## CdYbRb2As2 [P-4m2, tetragonal]
DFT-HSE06 results
theoretical band-gap energy: 0.99 eV

## V2GaO5 [C2/c, monoclinic]
DFT-HSE06 results
theoretical band-gap energy: 1.99 eV

## NaNb4P6O24 [R-3, rhombohedral]
DFT-r2SCAN results
theoretical band-gap energy: 0.13 eV

## AuPt2PdMg4 [R-3m, rhombohedral]
DFT-r2SCAN results
theoretical band-gap energy: 0.00 eV

## Ba2Te3O8 [C2/c, monoclinic]
DFT-HSE06 results
theoretical band-gap energy: 4.94 eV

## Fe3MnN4 [I-42m, tetragonal]
DFT-r2SCAN results
theoretical band-gap energy: 0.00 eV

## TaMnO4 [P2/c, monoclinic]
DFT-HSE06 results
theoretical band-gap energy: 2.26 eV

## HfMnLi2O4 [I-4m2, tetragonal]
DFT-HSE06 results
theoretical band-gap energy: 3.45 eV

## ScCaH5 [C2/c, monoclinic]
DFT-HSE06 results
theoretical band-gap energy: 2.13 eV

## α-AlF3 [R-3c, rhombohedral]
GW (G0W0@r2SCAN) results
theoretical band-gap energy: 13.74 eV
measured: band gap = 11.0 eV (approximate value)

## ordered Cs0.5Li0.5PO3 [Fdd2, orthorhombic]
DFT-HSE06 results
theoretical band-gap energy: 7.29 eV

## CdCaRb2As2 [P-4m2, tetragonal]
DFT-HSE06 results
theoretical band-gap energy: 1.29 eV

## RbBaN3H6 [C2/c, monoclinic]
DFT-HSE06 results
theoretical band-gap energy: 3.47 eV

## Al2Sr3O5Cl2 [P212121, orthorhombic]
DFT-HSE06 results
theoretical band-gap energy: 5.87 eV

## C14H16MnN2O6 [P21/c, monoclinic]
DFT-HSE06 results
theoretical band-gap energy: 3.36 eV

## TiScLa2S6 [P21/c, monoclinic]
DFT-HSE06 results
theoretical band-gap energy: 1.90 eV